Simulation summary

- Pd₅Sn, (110) film, film thickness ~9 Å, {111}-oriented with respect to the parent cubic axes: HSE06 work function 4.93 eV
- Sr₂Ag₂PBi (space group P3m1, trigonal), (11-20) face, thickness t = 9.3 Å: HSE06 (remark: doubtful: it includes the strain energy of another functional's geometry) surface energy 0.51 J/m²
- Sc₅Co₄Sn (space group P4/mmm, tetragonal), (110) face, thickness t = 4.3 Å: HSE12s (remark: doubtful: it includes the strain energy of another functional's geometry) surface energy 1.60 J/m²
- In3Se (space group R-3m), P substituting for Se, 1 in 7: r²SCAN-L density of states within about 0.4 eV of the Fermi level 0.379 states/eV per atom
- MgTaPd₆ (space group P4/mmm, tetragonal), Mn substitutional on Mg (Mn(Mg)), 1/4 substitution: r²SCAN+rVV10 density of states within about 0.4 eV of the Fermi level 0.473 states/eV per atom, spin polarisation near the Fermi level 3.00 %, net spin moment of the cell 4.438 μB, largest spin moment on one atom 4.328 μB
- SrGa₆ (space group P4/mmm, tetragonal): r²SCAN (remark: doubtful: two programs disagree under PBEsol) lattice constant c 7.737 Å
- L12 MnPt3 (space group Pm-3m), Ir substituting for Pt, 8.33% Ir: PBEsol lattice constant a 3.865 Å, mean distance from the doped site to its 12 nearest neighbours 2.718 Å, change in volume per atom -0.600 %
- ordered CrSeCl₀.₅I₀.₅ (space group Pmm2, orthorhombic), sheet, layer number N = 1: r²SCAN+rVV10 largest spin moment on one atom 3.012 μB
- YNp₃Sb₄ (space group Pm-3m, cubic): PET-OMat-S (machine-learned potential) bulk modulus 55 GPa
- MoBiO₄ (space group Pnc2, orthorhombic), (010) face, thickness t = 8.1 Å: optB86b-vdW (remark: doubtful: it includes the strain energy of another functional's geometry) surface energy 0.55 J/m²
- TiSi₃C₄ (space group P3m1, trigonal), Ta substitutional on Ti (Ta(Ti)) (site 2 of 2), x_Ta = 12.5%: r²SCAN+D3(BJ) net spin moment of the cell 1 μB, largest spin moment on one atom 0.111 μB
- MnCO₃ (space group P2/c, monoclinic): HSE06 (remark: not the ground state) calculated widest gap near the Fermi level 4.909 eV, calculated gap between filled and empty levels 4.909 eV, largest spin moment on one atom 4.477 μB [observed: MnCO3 (calcite, R-3c): ordered moment = 5 μB (for Mn)]
- CsLiCdO2 (space group P-1): HSEsol calculated smallest direct gap 2.919 eV
- LaLuCu₂O₂Se₂ (space group P4mm, tetragonal), P substitutional on Se (P(Se)) (site 2 of 2), 1/8 substitution: r²SCAN calculated widest gap near the Fermi level 1.342 eV, calculated gap between filled and empty levels 0.000 eV
- Cd4HgZnTe6 (space group R3), neutral Te-on-Cd antisite (site 1 of 2), 24-atom cell, from the pure elements: r²SCAN+SOC (remark: doubtful: it includes the strain energy of another functional's geometry) formation energy 2.39 eV
- TiTa2NbCo8 (space group Pmm2), neutral Co vacancy (site 3 of 4), 24-atom cell, from the pure elements: PBEsol formation energy 2.22 eV